{"compound": "Si0.5Ge0.5(100)-(2×1), with one H on each dimer atom versus amorphous SiO2 with 4.1 OH per nm²", "system": "initial uptake of Si2H6 with no inhibitor, precursor pressure of 10 Pa", "method": "transition-state theory on rev-vdW-DF2//r²SCAN+rVV10 (no better than guessing on published processes)", "remark": "this method missed its lab check on sticking probabilities; first steps on ideal surfaces, not a film's selectivity; one patch of a glass that a learned potential made; the slab has a lower form; this approach missed its lab check on selectivity", "log10 of the uptake rate on H-terminated SiGe over that on SiO2 (400 °C)": -2.6, "log10 of the uptake rate on H-terminated SiGe over that on SiO2 (500 °C)": -2.1, "log10 of the uptake rate on H-terminated SiGe over that on SiO2 (600 °C)": -1.7}